At the PBEsol level, Ti2Fe3Al (P4/mmm) shows a mass per unit volume of 6.657 g/cc, an avg. NN distance r$_{NN}$ of 2.490 Å, a lattice constant a of 2.899 Å, a lattice parameter c of 8.615 Å and a mean distance between the titanium site and the 8 closest atoms of 2.503 Å.

At the PBEsol+DMFT level, CrV2MoN4 (P-3m1) (-1% biaxial strain in the (0001) plane) shows a highest long-lived on-site d-electron moment in the paramagnetic (PM) phase of 0.430 μ_B, a largest equal-time local magnetic moment of any d shell of 1.907 μ_B and a m*/m$_{band}$ of 1.361.

According to r2SCAN0, Rb$_2$LiCrI$_6$ (P$\bar{3}$m1) has a calculated energy band gap of 2.71 eV.

According to PBEsol, MgGeS$_2$ (P4/mmm) has a stiffness matrix element C44 of 36.31 GPa, a Voigt-Reuss-Hill Poisson ratio ν$_{VRH}$ of 0.226, a longitudinal sound velocity v$_l$ (polycrystalline) of 6.223 km s⁻¹, a speed of sound (shear waves, polycrystal) of 3.702 km s⁻¹ and a Debye temperature derived from elastic moduli of 463.5 K.

At the PBEsol level, RbLiPb2S3 (Cm) shows a ΔH$_f$ of -0.79 eV atom⁻¹.

At the optB88-vdW level, carbon dioxide (P4$_2$/mnm) (remark: doubtful) shows a hole effective mass m$_h$* harmonically averaged over directions of 2.995 m₀.

At the PET-OMAD-S (machine-learned potential) level, HfTiAs (P$\bar{6}$2m) shows a cell volume per atom of 16.9 Å3/atom.

According to LDA, magnesium orthogermanate (I$\bar{4}$2d) has an electron band mass of 0.35 m₀.